Computed values

Mo-doped Zn2SnO4 (P4122), 6.25% Mo_Zn, 1.5×10²¹ cm⁻³, periodic array of neutral dopants, site beside 6 O, at the undoped r2SCAN lattice, no spin-orbit coupling; HSE06 on r2SCAN geometries (remark: not checked against measurements); mean energy of the minority-spin Mo d level in the conduction band above the valence band edge 6.26 eV; lower band edge of the minority-spin Mo d states inside the conduction band, above E_V 6.06 eV; upper edge of the minority-spin Mo d resonance in the conduction band relative to the VBM 6.47 eV; occupation of the minority-spin Mo d state in the CB 0.0 %; fraction of the minority-spin Mo d conduction-band state localized on Mo 67 %